Computed values

[DFT-PBEsol] hydroxylated α-Al2O3(0001), with 15.3 bridging OH per nm², band of the symmetric C-H stretch of CH3 bonded to Si (3 modes per cell) at the reacting site after the step O-H* + SiMe3Cl → O-SiMe3* + HCl, 1.4 nm² cell (remark: the product may have lower forms): mean length of the bonds involved in the stretch = 1.105 Å